Measurements on NiAs (hexagonal, P63/mmc) find a formation enthalpy of -72 kJ/mol (298 K).
Task: estimate the DFT (r2SCAN) result for NiAs (Cmc2₁) (remark: doubtful: it includes the strain energy of another functional's geometry).
Answer: formation energy -0.31 eV per atom

Task: estimate the PBE+D3(BJ) result for Nb2S3Se (P3m1).
Answer: formation energy -1.11 eV per atom

Q: What does revTPSS give for Pb₃C₂Ge (P3m1) (remark: doubtful: it includes the strain energy of another functional's geometry)?
A: The formation energy is 1.18 eV per atom.

Q: What does DFT (PBE) give for KBiO2 (R-3m)?
A: The formation energy is -1.29 eV per atom.